First-principles data

According to HSE06-D3(BJ)//r2SCAN+rVV10 with a CCSD(T) cluster correction, the etch step (*O)3Si(OH) + HF(g) → (*O)2SiF(OH) + *OH (HF breaking the Si-O back bond) on α-quartz SiO2 (10-10) slab, vicinal silanol coverage 7.6 nm⁻² (A_cell = 1.31 nm²) (remark: not checked against measurements) has an adsorption energy E_ads before reaction (negative = exothermic) of -0.63 eV.
According to r2SCAN+rVV10, the etch step Br(g) → Br (on the site's own Ge), with none of the surface's bonds parted (the first reaction of Br• near the Ge-Ge dimer bond of (*Ge)2(*GeCl)GeCl) on (2×1)-reconstructed Ge(100) carrying one Cl on every dimer atom (1.28 nm² slab cell) (remark: not checked against measurements; without the halogen atom's spin-orbit coupling) has an E_ads before reaction (negative = bound) of -0.25 eV.